With r2SCAN+rVV10, we obtain for antipolar orthorhombic Pbca ZrO2 with a neodymium cation fraction of 6.25% and a compensating oxygen-vacancy concentration of 1.56% of O sites (polar-phase (111) in-plane lattice, ε∥ = +2%, this phase in its lowest-energy epitaxial orientation, single quasirandom Zr30Nd2O63 supercell) a mean net Bader charge of Nd of 2.21 e, a mean net Bader charge of Zr of 2.69 e and a mean net Bader charge of O of -1.35 e.